With r2SCAN+D3(BJ), we obtain for ordered Hf0.8Zr0.2Se2 in P-3m1 (-2.4% (0001) biaxial strain, out-of-plane dimension fixed) a strain energy of 14.77 meV/atom and a direction-averaged in-plane stress σ_ip (positive for tension) of -4.023 GPa. With DFT (PBE), we obtain for neodymium oxyselenide (Nd2O2Se) in P-3m1 (-2% biaxial strain parallel to (0001)) a cell length a of 3.913 Å, a c-axis length of 7.131 Å, a mass per unit volume of 7.015 g/cm3, a mean nearest-neighbour (NN) spacing of 2.486 Å, a min. O–1NN distance of 2.345 Å and a d_max from O to its first coordination shell of 2.398 Å. In the lab, unstrained Nd2O2Se (hexagonal La2O3 type, P-3m1) shows a = 3.975, c = 6.985 Å.